{"compound": "Sc3Sb2S", "space_group": "P-3m1", "method": "r2SCAN, harmonic", "lowest zone-center optical phonon frequency from r2SCAN (imaginary modes shown as negative) [cm⁻¹]": 97, "highest q = 0 phonon frequency from the analytic part of the r2SCAN dynamical matrix [cm⁻¹]": 275, "minimum r2SCAN phonon frequency at cell-doubling zone-boundary points (negative if imaginary) [cm⁻¹]": 52, "largest imaginary phonon frequency (r2SCAN, given as negative, 0 if none) [cm⁻¹]": 0, "phonon cutoff frequency from r2SCAN [cm⁻¹]": 278, "r2SCAN phonon frequency averaged over all modes [cm⁻¹]": 171}
{"compound": "Sc23TcSe24S24", "space_group": "P1", "method": "DFT (r2SCAN)", "remark": "the magnetic order is undecided", "total magnetic moment per atom [μ_B/atom]": 0.03}